Computed values

We ran WC on Na2Te [Fm-3m] (-2.4% biaxial strain in the (001) plane, other dimensions held) and found that its mean electron effective mass is 0.22 electron masses.